Ge2 Hf1 Pt1 (100) surface (Pmn21, orthorhombic), 7.7 Å film by PBEsol -> workfunction 4.45 eV
bismuth(III) selenide, two-dimensional crystal by WC -> ionization energy 6.06 eV
CsKB6H6 (F-43m) by PBE+D3(BJ) -> electron band mass 0.87 m_0
titanium monosilicide, film with its surfaces parallel to the (010) planes, about 8 Å thick, with Hf for the outermost Ti by LDA+SOC -> density of states within about 0.2 eV of the Fermi energy 0.627 states/eV per atom
As1 Cd1 Ge1 P1 (R3m, rhombohedral) by SevenNet-l3i5 (machine-learned potential) -> lowest optical phonon frequency at Γ (imaginary shown as negative) 51.26 cm^-1
Ta1 V1 (Cmmm, orthorhombic) by MACE-MPA-0 (machine-learned potential) -> atomic volume 16.0 Å³/atom
Pt1 Rh1 (11-20) surface (R-3m, rhombohedral), 9.5 Å film by PBEsol -> density of states within about 0.2 eV of the Fermi energy 1.787 states/eV per atom
Nb1 W2 (010) surface (Fmmm, orthorhombic), 6.8 Å film by PBE -> density of states within about 0.2 eV of the Fermi energy 1.037 states/eV per atom
C2 Mo1 Ta1 (11-20) surface (P-6m2, hexagonal), 4.4 Å film by r2SCAN -> surface energy per unit area 3.16 J m⁻²
alpha-ThSi2-type LaSi2 (I41/amd) by PET-OMat-S (machine-learned potential) -> formation energy -0.66 eV atom⁻¹; vs experimental value: formation enthalpy = -44.4 kcal/mol (298 K)
Al2 Cu2 Pt1 (C2/m, monoclinic) by PBE -> density of states within about 0.2 eV of the Fermi energy 0.300 states/eV per atom, G_Hill 41.54 GPa, VRH-averaged elastic modulus E 113.8 GPa, Poisson's ratio (Voigt–Reuss–Hill average) 0.370, polycrystalline longitudinal elastic wave velocity vl 4.700 km/s, transverse sound velocity vt of the polycrystalline aggregate 2.134 km/s
ordered Si0.5Ge0.5 (100) surface (Pmna, orthorhombic), 6.0 Å film, hydrogen-capped by PBE -> ionization energy 4.76 eV
C1 Sc2 Se1 (11-20) surface (R-3m, rhombohedral), 3.5 Å film by PBE -> calculated electronic band gap 1.55 eV
Be1 Cd1 Se3 Zn1 (11-20) surface (P3m1, trigonal), 4.0 Å film by PBEsol -> conduction band minimum below the vacuum level 3.49 eV
manganese (111) surface (Fm-3m, cubic), 10.1 Å film by PBEsol (remark: doubtful) -> density of states within about 0.2 eV of the Fermi energy 1.274 states/eV per atom
Pd1 S1 Se1 (100) surface (Pca21, orthorhombic), 11.5 Å film by PBE -> workfunction 4.72 eV